Computed values

SOGGA gives a neutral vacant O site (site 2 of 2) in orthorhombic Cu3La4O4S4 in Fmm2, orthorhombic (30-atom cell, from the pure elements) (remark: doubtful: it includes the strain energy of another functional's geometry) a formation energy of 3.51 eV.

PBEsol predicts that orthorhombic Ag2Au6Ge in Cmmm, orthorhombic has an E_f of 0.02 eV atom⁻¹.

SCAN gives hexagonal Al3CuIrNiY3 in P-6, hexagonal (remark: doubtful: it includes the strain energy of another functional's geometry) a mixing energy relative to Y3IrNi2Al3 and Y3IrCu2Al3 in the P-62m structure of -6.109 meV atom⁻¹.

r2SCAN+D3(BJ) gives rhombohedral CaMgP2Se6 in R3, rhombohedral a volume of 25.2 Å³/atom.